Calculated properties

r2SCAN gives TaSiSb (space group P4/nmm) a mass density of 10.06 g/cm^3, an energy above the convex hull of competing phases of 67 meV/atom, an energy of cohesion of 5.38 eV/atom and a total DOS at the Fermi energy of 0.20 per eV per atom.

r2SCAN gives Os4MnVTi2 (space group I4/mmm) a K0 of 272 GPa.

r2SCAN+rVV10 gives ScBiSe3 (space group C2/m) a shear modulus of 10 GPa and a Young's modulus of elasticity of 26 GPa.

HSE06 predicts that TiZrTe4 (space group C2/m) has a calculated VBM–CBM gap of 0.00 eV.

r2SCAN gives Cs2CrS3 (space group C2/m) a ΔEf of -1.22 eV/atom.

r2SCAN+U predicts that MgNiO2 (space group R-3m) has a mass density of 5.18 g/cm^3 and an energy above the convex hull of competing phases of 15 meV/atom.

PBE gives Fe2ScGe2 (space group I4/mmm) a calculated VBM–CBM gap of 0.00 eV.

r2SCAN gives ZnKN (space group P-6m2) a V/N of 16.4 Å3/atom.